Relaxed structures from a DFT study of Si on In's site next to a vacancy of In in InP (F-43m)

They can include metastable forms and reference structures, such as a clean host or a free molecule. Learned potentials proposed many of the starting structures, and made any amorphous part.

A periodic cell (In126P128Si, charge -2), relaxed in DD-r2SCAN (10.3% exact exchange):
255
Lattice="-11.784 11.784 11.784 11.784 -11.784 11.784 11.784 11.784 -11.784" pbc="T T T"
P 10.314 10.312 -7.363
P 7.403 13.249 -7.402
In 8.835 8.834 -5.895
In 14.717 8.841 -5.911
In 11.78 11.784 -5.885
P 4.412 7.352 -4.414
P 10.309 7.36 -4.42
P 7.365 10.31 -4.419
P 13.255 10.309 -4.416
P 7.358 16.204 -4.428
In 2.951 11.796 -2.952
In 8.829 5.882 -2.947
In 14.731 5.892 -2.949
In 5.887 8.833 -2.945
In 11.781 8.834 -2.94
In 8.835 11.784 -2.938
In 5.876 14.746 -2.942
P 4.368 4.37 -1.459
P 10.31 4.416 -1.473
P 16.209 4.415 -1.477
P 7.348 7.347 -1.469
P 13.258 7.361 -1.47
P 4.419 10.314 -1.475
P 10.307 10.306 -1.466
P 7.359 13.263 -1.475
P 4.397 16.219 -1.488
In 2.79 20.572 -0.149
In 17.691 -0.001 -0.001
In 2.879 2.881 0.013
In 8.831 2.938 -0.002
In 14.729 2.948 0.004
In 20.654 2.899 -0.027
In 5.863 5.861 0
In 11.78 5.89 0.01
In 17.692 5.873 0.006
In 2.946 8.842 0.002
In 8.831 8.823 0.01
In 0.004 11.795 -0.001
In 5.896 11.783 0.006
In 2.948 14.742 0
In 8.825 14.738 0.007
In 5.84 17.699 -0.001
P 1.317 22.242 1.309
P -1.336 1.368 1.368
P 4.345 19.208 1.436
P 4.416 1.467 1.467
P 10.314 1.474 1.474
P 16.207 1.47 1.47
P 1.473 4.428 1.474
P 7.363 4.417 1.473
P 13.26 4.42 1.478
P 16.213 7.347 1.477
P -1.474 7.371 1.477
P 4.421 7.369 1.474
P 10.311 7.362 1.481
P 1.479 10.318 1.481
P 7.369 10.312 1.477
P 13.258 10.304 1.479
P 4.42 13.256 1.475
P 10.303 13.259 1.473
P 1.46 16.208 1.459
P 7.342 16.222 1.469
In 2.879 0.012 2.881
In 8.831 -0.002 2.938
In 14.729 0.003 2.949
In 20.654 -0.027 2.899
In 0.023 2.925 2.925
In 5.888 2.944 2.944
In 17.677 2.946 2.947
In -2.949 5.89 2.947
In 0.005 14.736 2.934
In 2.938 17.683 2.915
In -0.034 20.661 2.872
In 11.776 2.961 2.961
In 2.954 5.897 2.951
In 8.836 5.89 2.966
In 14.711 5.908 2.975
In 0.002 8.845 2.952
In 5.91 8.832 2.961
In 11.785 8.833 2.981
In 2.967 11.781 2.964
In 8.862 11.762 2.971
In 5.895 14.727 2.952
P 4.368 -1.46 4.37
P 10.31 -1.473 4.416
P 16.209 -1.477 4.415
P 1.473 1.474 4.429
P 7.363 1.472 4.417
P 13.26 1.478 4.42
P -1.466 4.396 4.396
P 4.424 4.423 4.424
P 10.323 4.437 4.437
P 16.206 4.416 4.417
P 1.48 7.37 4.425
P 7.383 7.381 4.436
P 13.253 7.364 4.448
P -1.479 10.312 4.423
P 4.451 10.317 4.444
P 10.315 10.304 4.445
P 1.474 13.256 4.42
P 7.372 13.253 4.422
P -1.477 16.203 4.415
P 4.411 16.213 4.409
P -4.415 19.141 4.415
P 1.459 19.191 4.367
In 8.829 -2.947 5.882
In 14.732 -2.949 5.892
In 5.863 0 5.861
In 11.78 0.01 5.891
In 17.692 0.005 5.874
In -2.949 2.947 5.891
In 2.954 2.951 5.897
In 8.836 2.965 5.89
In 14.711 2.974 5.909
In 0.002 5.882 5.883
In 5.92 5.895 5.895
In 17.641 5.912 5.912
In -2.962 8.84 5.894
In 2.97 8.838 5.903
In 0.002 11.784 5.894
In 5.962 11.76 5.942
In -2.954 14.731 5.89
In 2.956 14.727 5.889
In 8.858 14.704 5.905
In 0.003 17.698 5.859
In 5.891 17.673 5.885
In 11.705 5.986 5.986
In 8.945 8.747 5.98
In 14.631 8.918 5.979
In 11.88 11.682 5.96
P 7.348 -1.47 7.347
P 16.213 1.477 7.347
P 10.331 13.222 7.349
P 1.473 16.215 7.347
P 4.412 -4.414 7.352
P 10.309 -4.42 7.36
P 13.258 -1.47 7.361
P -1.474 1.476 7.371
P 4.421 1.474 7.369
P 10.311 1.481 7.363
P 1.48 4.425 7.37
P 7.383 4.435 7.381
P 13.253 4.448 7.364
P -1.478 7.357 7.357
P 4.451 7.377 7.377
P 16.159 7.366 7.366
P -4.439 10.308 7.369
P 1.478 10.31 7.366
P 7.464 10.313 7.413
P -1.477 13.256 7.365
P 4.433 13.251 7.362
P -4.438 16.188 7.375
P 10.488 7.538 7.539
P 13.05 10.113 7.523
In 8.945 5.98 8.747
In 8.835 -5.895 8.834
In 14.717 -5.912 8.841
In 5.887 -2.945 8.833
In 11.781 -2.94 8.834
In 2.946 0.002 8.842
In 8.831 0.009 8.823
In 0.002 2.951 8.845
In 5.91 2.961 8.832
In 11.785 2.981 8.834
In -2.962 5.894 8.84
In 2.97 5.903 8.838
In -5.94 8.831 8.831
In 0 8.832 8.832
In 5.959 8.849 8.849
In -2.958 11.778 8.833
In 2.959 11.782 8.84
In -5.927 14.7 8.836
In 0.001 14.736 8.828
In 5.907 14.719 8.84
In 14.631 5.978 8.918
In 8.988 11.739 8.944
P 13.05 7.523 10.113
P 10.314 -7.364 10.312
P 7.365 -4.42 10.31
P 13.255 -4.416 10.309
P 4.419 -1.475 10.314
P 10.307 -1.466 10.307
P 1.479 1.481 10.318
P 7.369 1.476 10.312
P 13.258 1.479 10.305
P -1.479 4.423 10.313
P 4.451 4.444 10.317
P 10.315 4.445 10.304
P -4.439 7.368 10.308
P 1.478 7.366 10.31
P 7.464 7.413 10.314
P -7.406 10.307 10.307
P -1.475 10.307 10.307
P 4.434 10.308 10.308
P -4.429 13.249 10.312
P 7.384 13.236 10.297
P 1.475 13.259 10.306
P 10.617 10.395 10.395
In 11.88 5.96 11.682
In 8.988 8.944 11.739
In 11.78 -5.886 11.784
In 2.951 -2.953 11.796
In 8.835 -2.938 11.784
In 0.004 -0.001 11.795
In 5.896 0.006 11.784
In 2.967 2.964 11.782
In 8.862 2.971 11.762
In 0.002 5.893 11.784
In 5.962 5.942 11.76
In -2.958 8.833 11.778
In 2.959 8.84 11.782
In -5.921 11.76 11.76
In -0.001 11.782 11.782
Si 11.71 11.775 11.775
P 7.403 -7.402 13.249
P 10.331 7.348 13.222
P -4.429 10.312 13.25
P 7.384 10.296 13.236
P 7.359 -1.475 13.263
P 4.42 1.475 13.257
P 10.303 1.473 13.259
P 1.474 4.42 13.257
P 7.372 4.421 13.253
P -1.477 7.365 13.256
P 4.433 7.362 13.251
P 1.475 10.305 13.259
In 5.876 -2.942 14.746
In 2.948 0 14.742
In 8.825 0.007 14.738
In 0.005 2.934 14.736
In 5.895 2.952 14.727
In -2.954 5.89 14.731
In 2.956 5.889 14.727
In 8.858 5.905 14.705
In -5.927 8.836 14.7
In 0.001 8.828 14.737
In 5.906 8.84 14.72
P 7.358 -4.428 16.205
P 4.397 -1.489 16.219
P 1.46 1.459 16.208
P 7.342 1.468 16.222
P -1.477 4.415 16.203
P 4.411 4.409 16.213
P 1.473 7.347 16.216
P -4.438 7.375 16.189
In 5.84 -0.001 17.699
In 2.938 2.915 17.683
In 0.003 5.859 17.698
In 5.891 5.885 17.673
P -4.415 4.415 19.142
P 4.345 1.436 19.208
P 1.459 4.367 19.191
In 2.79 -0.149 20.572
In -0.034 2.871 20.662
P 1.317 1.308 22.242

A periodic cell (In126P128Si, charge -1, net moment 1 μB), relaxed in r2SCAN:
255
Lattice="-11.8135 11.8135 11.8135 11.8135 -11.8135 11.8135 11.8135 11.8135 -11.8135" pbc="T T T"
P 13.284 10.336 -10.334
In 11.806 8.857 -8.854
In 8.862 11.824 -8.862
P 10.328 10.339 -7.375
P 7.376 13.287 -7.378
In 8.848 8.856 -5.896
In 14.769 8.855 -5.905
P 10.343 7.377 -4.437
P 7.357 10.328 -4.406
P 4.42 13.25 -4.393
P 10.326 13.291 -4.43
P 7.375 16.237 -4.425
In 17.72 2.956 -2.956
In 8.868 5.896 -2.964
In 14.765 5.888 -2.971
In 11.82 8.855 -2.957
In 8.854 11.811 -2.951
In 5.9 14.761 -2.95
In 2.967 5.971 -2.895
In 5.882 8.834 -2.936
In 2.923 11.78 -2.91
P 7.38 1.478 -1.476
P 13.287 1.481 -1.471
P 19.215 1.498 -1.473
P 4.425 4.429 -1.477
P 10.34 4.429 -1.477
P 16.243 4.431 -1.478
P 7.398 7.385 -1.484
P 13.298 7.377 -1.484
P 10.343 10.337 -1.48
P 1.462 13.264 -1.45
P 7.344 13.25 -1.469
P 4.425 16.241 -1.475
P 4.32 10.197 -1.371
P 1.624 7.537 -1.316
In -0.005 0.007 0.005
In 5.901 0.002 0
In 11.798 0.007 -0.004
In 17.731 0.014 -0.003
In 2.937 2.962 0.004
In 8.833 2.979 -0.001
In 14.768 2.955 0
In 11.819 5.907 -0.002
In 5.86 5.961 -0.032
Si 2.94 8.935 -0.001
In 8.869 8.863 0
In 5.857 11.781 0.025
In 8.837 14.746 0
In 2.949 14.757 -0.002
In 0 17.709 0
In 5.902 17.72 0.002
In 2.95 20.672 0
In -0.062 6.058 0.121
In 0.109 11.656 0.05
P 4.287 7.551 1.306
P 1.45 4.447 1.447
P 1.566 10.012 1.409
P 7.379 -1.476 1.479
P 13.284 -1.473 1.473
P 19.201 -1.473 1.475
P -1.476 1.493 1.477
P 4.421 1.483 1.475
P 10.318 1.494 1.475
P 16.248 1.482 1.479
P 13.292 4.432 1.482
P 7.337 4.48 1.463
P 10.341 7.386 1.478
P 7.385 10.336 1.473
P -1.42 13.186 1.477
P 4.412 13.28 1.485
P 1.471 16.231 1.478
P 7.378 16.238 1.481
P -1.295 7.57 1.695
In 2.905 11.686 2.832
In 11.809 -2.951 2.95
In 14.766 0.003 2.947
In 5.877 2.986 2.946
In 8.847 5.917 2.948
In 2.862 6.01 2.869
In 5.849 8.894 2.916
In 0.011 14.708 2.943
In 5.913 -2.957 2.964
In 2.949 0.003 2.956
In 8.847 0.011 2.954
In -0.007 2.982 2.962
In 11.809 2.958 2.953
In 17.73 2.967 2.951
In 14.778 5.903 2.961
In 11.821 8.863 2.957
In -2.837 11.682 3.035
In 8.86 11.816 2.958
In 5.896 14.758 2.953
In -2.943 17.697 2.952
In 2.949 17.709 2.951
P -1.269 10.131 4.283
P 7.395 -4.43 4.449
P 4.43 -1.475 4.432
P 10.329 -1.473 4.43
P 16.244 -1.479 4.423
P 1.472 1.486 4.426
P 7.362 1.5 4.421
P 13.288 1.477 4.431
P -1.51 4.447 4.411
P 10.324 4.435 4.427
P 16.246 4.42 4.448
P 4.38 4.513 4.367
P -4.404 7.385 4.432
P 7.338 7.398 4.388
P 13.292 7.381 4.435
P 4.413 10.35 4.426
P 10.337 10.338 4.434
P -4.39 13.248 4.41
P 1.48 13.196 4.383
P 7.385 13.293 4.434
P -1.465 16.213 4.417
P 4.423 16.232 4.433
P -4.424 19.189 4.424
P 1.476 19.193 4.431
P 1.448 7.406 4.451
In -2.878 8.941 5.817
In -0.096 11.731 5.826
In 11.817 -5.894 5.924
In 8.881 -2.955 5.938
In 14.765 -2.952 5.897
In -0.001 0.006 5.909
In 5.906 0.006 5.909
In 11.807 0.004 5.907
In 17.714 -0.004 5.91
In 14.77 2.936 5.926
In -2.956 2.966 5.897
In 2.944 2.997 5.875
In 8.852 2.955 5.909
In -5.884 5.922 5.892
In -0.054 5.93 5.892
In 5.88 5.922 5.891
In 11.812 5.903 5.908
In 2.914 8.898 5.905
In 8.834 8.859 5.888
In -5.888 11.814 5.904
In 5.898 11.814 5.903
In -2.952 14.741 5.9
In 2.931 14.704 5.859
In -0.001 17.698 5.895
In 5.903 17.712 5.91
P 7.392 -7.374 7.392
P 13.304 -7.334 7.429
P 4.435 -4.43 7.389
P 10.378 -4.416 7.433
P 16.243 -4.432 7.37
P 1.48 -1.473 7.382
P 7.384 -1.473 7.389
P 13.289 -1.48 7.378
P 4.422 1.505 7.362
P 10.326 1.472 7.389
P 7.365 4.441 7.369
P 13.285 4.42 7.391
P 1.46 4.451 7.368
P -7.38 7.38 7.382
P -1.509 7.401 7.383
P 4.409 7.397 7.374
P 10.319 7.381 7.372
P -4.416 10.327 7.368
P 7.381 10.34 7.383
P 13.288 10.335 7.384
P 1.451 10.365 7.387
P -7.382 13.29 7.382
P -1.466 13.278 7.372
P 4.427 13.289 7.384
P -4.425 16.237 7.376
P 1.482 16.215 7.359
In -5.896 8.866 8.846
In -0.003 8.856 8.847
In -2.956 11.815 8.843
In -0.004 14.755 8.848
In 11.813 -8.829 8.882
In 8.865 -5.896 8.886
In 5.921 -2.959 8.88
In 11.853 -2.92 8.928
In 2.963 0.01 8.853
In 8.874 -0.022 8.887
In 5.912 2.949 8.863
In 11.814 2.934 8.873
In -0.006 2.96 8.853
In -2.959 5.913 8.855
In 2.945 5.911 8.857
In 8.856 5.895 8.861
In 14.768 5.908 8.857
In 5.898 8.863 8.859
In 11.804 8.857 8.853
In -8.86 11.814 8.861
In 2.942 11.812 8.858
In 8.861 11.822 8.861
In -5.906 14.766 8.856
P 13.287 -10.335 10.335
P 4.435 -1.468 10.337
P 1.478 1.483 10.33
P 7.387 1.468 10.341
P -1.496 4.417 10.338
P 4.429 4.43 10.332
P 10.331 4.412 10.343
P -4.437 7.383 10.34
P 1.469 7.381 10.341
P 7.38 7.379 10.334
P 13.283 7.381 10.334
P -7.383 10.333 10.335
P -1.482 10.338 10.333
P 4.432 10.345 10.342
P 10.335 10.338 10.336
P 10.389 -7.316 10.364
P 7.403 -4.416 10.364
P 10.326 -1.501 10.376
In 8.881 -8.811 11.812
In 5.917 -5.906 11.812
In 2.964 -2.957 11.814
In 0.007 0.002 11.813
In 5.938 -0.027 11.837
In 2.962 2.947 11.816
In 8.911 2.88 11.839
In -0.009 5.897 11.811
In 5.924 5.883 11.817
In -2.956 8.863 11.809
In 2.955 8.857 11.812
In 8.859 8.858 11.812
In 8.947 -3.047 11.928
P 7.393 -7.366 13.301
P 4.436 -4.431 13.297
P 1.484 -1.472 13.294
P 7.419 -1.491 13.303
P -1.476 1.476 13.292
P 4.439 1.468 13.289
P 1.477 4.426 13.289
P 7.41 4.394 13.284
P -7.385 7.383 13.298
P -1.482 7.381 13.289
P 4.439 7.373 13.285
P 10.335 7.378 13.289
In 8.926 -5.81 14.676
In 5.936 -2.957 14.773
In 2.962 0.006 14.781
In 5.935 2.921 14.773
In 0.001 2.956 14.774
In -2.955 5.905 14.772
In 2.96 5.9 14.765
In 5.912 8.856 14.761
P 4.437 -1.477 16.245
P 4.441 4.417 16.237
P 1.477 7.381 16.238
P 1.481 1.492 16.261
P -1.47 4.437 16.255
In 2.962 -2.95 17.72
In 0 0.008 17.729
In -2.953 2.959 17.728
In 2.955 2.981 17.748
In 5.912 5.896 17.712
P -1.468 1.493 19.209

A periodic cell (In126P128Si, charge -2), relaxed in r2SCAN:
255
Lattice="-11.8135 11.8135 11.8135 11.8135 -11.8135 11.8135 11.8135 11.8135 -11.8135" pbc="T T T"
P 10.34 10.338 -7.382
P 7.422 13.282 -7.421
In 8.857 8.856 -5.909
In 14.754 8.863 -5.927
In 5.923 11.819 -5.925
In 11.809 11.814 -5.9
P 4.423 7.37 -4.425
P 10.335 7.378 -4.431
P 7.383 10.336 -4.43
P 13.288 10.335 -4.427
P 7.376 16.245 -4.439
In 8.851 5.896 -2.955
In 14.768 5.907 -2.956
In 5.902 8.855 -2.952
In 2.958 11.826 -2.96
In 11.81 8.856 -2.948
In 8.857 11.814 -2.945
In 5.89 14.783 -2.949
P 4.379 4.38 -1.463
P 10.336 4.427 -1.477
P 16.25 4.426 -1.48
P 7.366 7.365 -1.473
P 13.292 7.379 -1.473
P 4.43 10.34 -1.479
P 10.333 10.332 -1.47
P 7.377 13.296 -1.478
P 4.406 16.26 -1.493
In 2.795 20.623 -0.151
In 17.735 -0.001 -0.001
In 2.886 2.887 0.013
In 8.853 2.945 -0.002
In 20.706 2.905 -0.027
In 14.765 2.956 0.004
In 5.877 5.875 0
In 11.809 5.905 0.01
In 17.737 5.888 0.006
In 8.853 8.845 0.01
In 2.954 8.864 0.002
In 0.004 11.824 -0.001
In 5.911 11.813 0.007
In 2.955 14.779 0
In 8.847 14.775 0.008
In 5.854 17.744 -0.001
P 1.32 22.298 1.31
P -1.338 1.369 1.37
P 4.354 19.256 1.438
P 4.428 1.471 1.471
P 10.339 1.478 1.478
P 16.248 1.474 1.474
P 1.477 4.44 1.478
P 7.381 4.428 1.477
P 13.293 4.431 1.482
P -1.478 7.389 1.48
P 4.433 7.388 1.478
P 10.337 7.381 1.485
P 16.253 7.366 1.481
P 1.483 10.343 1.485
P 7.388 10.337 1.481
P 13.291 10.33 1.483
P 4.432 13.29 1.479
P 10.329 13.292 1.478
P 1.463 16.25 1.461
P 7.36 16.263 1.472
In 2.886 0.012 2.887
In 8.853 -0.002 2.946
In 20.706 -0.027 2.906
In 0.023 2.932 2.932
In 0.006 14.773 2.941
In 2.945 17.728 2.922
In -0.035 20.714 2.878
In 14.765 0.004 2.956
In 5.903 2.951 2.951
In 11.805 2.969 2.969
In 17.721 2.954 2.954
In -2.956 5.905 2.954
In 2.962 5.911 2.959
In 8.859 5.905 2.973
In 14.748 5.924 2.982
In 0.003 8.867 2.959
In 5.926 8.854 2.969
In 11.815 8.856 2.989
In 2.975 11.811 2.972
In 8.884 11.791 2.979
In 5.91 14.764 2.96
P 4.379 -1.463 4.38
P 10.336 -1.477 4.427
P 16.25 -1.481 4.426
P 1.477 1.477 4.44
P 7.381 1.476 4.428
P 13.293 1.482 4.431
P -1.47 4.407 4.407
P 4.436 4.435 4.435
P 10.349 4.449 4.449
P 16.247 4.428 4.428
P 1.483 7.389 4.437
P 7.404 7.399 4.448
P -1.483 10.338 4.434
P 1.478 13.29 4.43
P 7.391 13.286 4.433
P -1.48 16.243 4.426
P 4.422 16.254 4.42
P -4.426 19.189 4.426
P 1.462 19.239 4.377
P 13.286 7.383 4.46
P 4.462 10.343 4.456
P 10.342 10.329 4.457
In 8.851 -2.955 5.897
In 14.768 -2.956 5.907
In 5.877 0 5.876
In 11.809 0.01 5.905
In -2.956 2.954 5.905
In 2.962 2.958 5.912
In 8.859 2.973 5.905
In 14.748 2.982 5.924
In 0.002 5.897 5.897
In 5.935 5.91 5.91
In 17.685 5.927 5.928
In -2.97 8.862 5.909
In 2.977 8.86 5.918
In 0.002 11.813 5.908
In 8.88 14.741 5.92
In -2.961 14.768 5.905
In 2.964 14.764 5.904
In 0.003 17.743 5.873
In 5.906 17.717 5.9
In 11.734 6.002 6.002
In 8.97 8.767 5.997
In 14.666 8.941 5.995
In 11.911 11.709 5.977
In 5.977 11.789 5.958
P 4.423 -4.425 7.371
P 10.335 -4.431 7.379
P 7.366 -1.473 7.365
P 13.292 -1.473 7.379
P -1.478 1.48 7.389
P 4.433 1.478 7.388
P 10.337 1.485 7.381
P 16.253 1.481 7.366
P 1.483 4.436 7.389
P 7.404 4.448 7.4
P 13.286 4.46 7.383
P -1.482 7.375 7.376
P 4.463 7.396 7.396
P 16.198 7.385 7.385
P -4.45 10.334 7.387
P 1.482 10.335 7.385
P 7.485 10.339 7.432
P -1.48 13.289 7.383
P 4.445 13.284 7.38
P 10.358 13.254 7.367
P -4.449 16.228 7.393
P 1.477 16.256 7.365
P 13.077 10.131 7.548
P 10.522 7.563 7.563
In 8.853 0.01 8.845
In 8.97 5.996 8.768
In 8.857 -5.91 8.856
In 14.754 -5.927 8.863
In 5.902 -2.952 8.855
In 11.81 -2.948 8.856
In 2.954 0.002 8.864
In 0.003 2.959 8.867
In 5.926 2.969 8.854
In 11.815 2.988 8.856
In -2.97 5.909 8.862
In 2.977 5.918 8.86
In 14.666 5.995 8.941
In -5.955 8.853 8.853
In 0 8.854 8.854
In 5.974 8.871 8.871
In -2.966 11.807 8.855
In 2.966 11.811 8.863
In -5.942 14.736 8.858
In 0.001 14.773 8.85
In 5.921 14.756 8.863
In 9.011 11.768 8.968
P 13.077 7.548 10.132
P 10.34 -7.382 10.338
P 7.383 -4.43 10.336
P 13.288 -4.427 10.335
P 4.43 -1.479 10.34
P 10.332 -1.47 10.332
P 1.483 1.484 10.344
P 7.388 1.481 10.338
P 13.291 1.483 10.33
P -1.483 4.434 10.339
P 4.462 4.455 10.343
P 10.342 4.457 10.33
P -4.45 7.387 10.334
P 1.482 7.384 10.336
P 7.485 7.432 10.339
P -7.426 10.332 10.333
P -1.479 10.332 10.333
P 4.445 10.333 10.334
P -4.441 13.282 10.337
P 1.478 13.292 10.331
P 7.402 13.269 10.322
P 10.65 10.419 10.419
In 11.911 5.976 11.709
In 11.809 -5.9 11.814
In 2.958 -2.96 11.826
In 8.857 -2.945 11.814
In 0.004 -0.001 11.825
In 5.911 0.006 11.813
In 2.975 2.972 11.811
In 8.884 2.979 11.791
In 0.002 5.908 11.814
In 5.977 5.958 11.789
In -2.966 8.855 11.807
In 2.966 8.862 11.812
In 9.011 8.968 11.768
In -5.936 11.789 11.789
In -0.001 11.812 11.812
Si 11.739 11.803 11.804
P 7.422 -7.421 13.283
P 7.377 -1.478 13.297
P 4.432 1.478 13.29
P 10.329 1.477 13.292
P 1.478 4.43 13.29
P 7.391 4.433 13.286
P -1.48 7.383 13.29
P 4.445 7.38 13.284
P 10.358 7.367 13.254
P -4.441 10.337 13.283
P 1.478 10.331 13.292
P 7.402 10.322 13.269
In 8.88 5.92 14.741
In -5.942 8.858 14.736
In 5.89 -2.949 14.783
In 2.955 0 14.779
In 8.847 0.007 14.775
In 0.006 2.941 14.773
In 5.91 2.96 14.764
In -2.961 5.905 14.768
In 2.964 5.903 14.764
In 0.001 8.85 14.774
In 5.921 8.862 14.756
P 7.376 -4.439 16.246
P -1.48 4.425 16.244
P -4.449 7.393 16.229
P 4.406 -1.493 16.261
P 1.464 1.461 16.25
P 7.36 1.472 16.263
P 4.422 4.419 16.254
P 1.477 7.365 16.256
In 5.854 -0.002 17.744
In 2.945 2.922 17.728
In 0.003 5.873 17.743
In 5.906 5.9 17.717
P -4.426 4.426 19.19
P 1.462 4.377 19.239
P 4.354 1.438 19.257
In 2.795 -0.151 20.623
In -0.035 2.878 20.714
P 1.32 1.31 22.298
